Cl adsorbed on clean Ir(100), coverage 10.2 nm⁻², reaction 1/2 Cl2(g) → Cl(surface), 1.18 nm² slab cell
functional: r2SCAN+rVV10
remark: this method missed its lab check
mean reaction energy (from zero up to this coverage): -1.93 eV
mean reaction energy (from 6.8 per nm² up to this coverage): -1.16 eV

wurtzite AlN [P63mc], Be on Al's site next to Ti on Al's site, charge -1, spin 1/2, about Cs symmetry, nucleus: Ti with 5 N at 1.91 to 2.74 Å, part of the defect and with the most spin
functional: HSE06
remark: transition-metal guests' couplings missed their lab check; much of the isotropic part may be the PAW potential's error; the orbital term is left out, and may be large
principal ⁴⁷Ti hyperfine value (smallest in size): 24.0 MHz
principal ⁴⁷Ti hyperfine value (middle in size): 25.0 MHz
principal ⁴⁷Ti hyperfine value (largest in size): 72.5 MHz
core-polarization part of the isotropic ⁴⁷Ti hyperfine coupling: 55.1 MHz

first transition state of W-O bond breaking in the aqueous etching of WO3 by H3PO4 (modeled with the WO2(OH)-OWO2OH cluster), no further explicit waters, etchant at 1 mol/L, a path on which the metal first binds the new group; at this point: W-O forms
functional: B3LYP-D4/C-PCM
W-O distance (bond to the leaving group): 1.892 Å
magnitude of the imaginary frequency: 69 cm-1
W-O distance (forming bond): 3.041 Å
angle between the forming bond and the bond to the leaving group: 80 degrees

normal As-As bond with 2 extra F atoms near the Al2O3/GaAs(001) interface with As termination, 1.0 Å below the upper Al2O3/As-terminated GaAs(001) interface (interface 1), in the GaAs
functional: r2SCAN
remark: one site in one model; not checked against measurements
binding energy (positive if bound) relative to 2 free F atoms (charge 0 before and after): 8.97 eV

silicon dangling bond back-bonded to three oxygen atoms near the interface of SiO2 with Si(110), 4.3 Å into the amorphous SiO2 from interface 2, total charge 0, reaction: Si-H + H′2 → Si-H′ + HH′
functional: HISS
remark: one path at one site in one model; a doubtful saddle; an unconfirmed saddle; the same calculation in HSE06 missed its lab check
energy of the transition state relative to the neutral passivated site alone and H2 in the gas: 2.86 eV

α-cristobalite SiO2(101) surface with 4.9 single silanol groups per nm², surface O atom (bonded to Si, and to Si of the adsorbate; 0.1 Å above the adsorbate-free surface's top heavy atom) beside the adsorbed product of the step O-SiH(NMe2)2* + NH3 → O-SiH(NH2)(NMe2)* + HNMe2 (earlier: SiH(NMe2)3 binds at O-H and loses NMe2 as HNMe2), areal coverage of 0.61 per square nanometer
functional: r2SCAN+rVV10
remark: the product may have lower forms
bond length O-Si: 1.60 Å
bond length O-Si (to the adsorbate): 1.61 Å

Σ = 5 (210) symmetric tilt boundary about [001] in fcc copper decorated with substitutional germanium, 0.14 nm² of GB area per Ge atom, stretched perpendicular to the GB plane at 0 K, in-plane lattice parameters fixed, bicrystal of 30 sites, 3.6 Å minimum width, GBs 12 Å apart, strain measured from the undoped bicrystal length, tension taken as positive
functional: PBEsol
remark: not fully relaxed
normal stress (at 21% strain): 9.8 GPa
normal stress (at 24% strain): 9.6 GPa

HfSiO4 [I41/amd], silicon-site vacancy, charge +2, spin 2, about Cs symmetry, nucleus: Hf with 8 O at 2.06 to 2.30 Å, 4.68 Å from the atom with the most spin
functional: DD-PBE0 on HSE06 geometries
remark: a lower, rearranged state exists; the state is in doubt; the isotropic part lacks core polarization
isotropic ¹⁷⁷Hf hyperfine coupling a: -7.76 MHz
axial ¹⁷⁷Hf hyperfine coupling b (A∥ = a + 2b): 0.25 MHz

the reaction Ni(CH2CHCH2)(Cp)* → Ni(CH2CHCH)(Cp)* + H* on Ni/Si-terminated NiSi(010) (axes b < a < c)
functional: rev-vdW-DF2
C-H distance in the transition state (breaking bond): 1.49 Å
magnitude of the transition state's imaginary frequency (rigid slab): 1249 cm-1
net Bader charge on the adsorbate in the transition state: -1.57 e
zero-point correction to the forward barrier: -0.17 eV

tetragonal P42/nmc HfO2 with Gd substituting 12.5% of the cation sites and charge-compensating vacancies on 3.12% of the O sites, epitaxial constraint: polar phase (001), biaxial strain -2%, orientation of lowest energy for this phase, 1 SQS, Hf28Gd4O62
functional: HSE06 on r2SCAN+rVV10 geometries
remark: the same calculation in r2SCAN+rVV10 missed its lab check; the tetragonal cell is distorted, and is tetragonal only on average
energy relative to the polar Pca21 film: -21.1 meV per formula unit

Si0.5Ge0.5(100)-(2×1), with one H on each dimer atom, then modified (added HCl: 0.8 per nm²), recoil ejection of SiCl from the surface, kick along the outward normal to the group SiCl as a whole, which has 1 Si-Si and 2 Si-Ge bonds to the surface and whose Si lies 1.93 Å below the highest atom, 1.22 nm² cell at 0 K
functional: r2SCAN
remark: not checked against measurements
frozen-atom removal energy (to take neutral SiCl far away with every atom frozen): 6.04 eV

Mo3Si [Pm-3n], carbon interstitial, lowest-energy site, C coordinated by 1 Si and 1 Mo
functional: r2SCAN
shortest C-Si distance: 1.74 Å
shortest C-Mo distance: 1.92 Å
distance of C from the nearest ideal Si site: 1.19 Å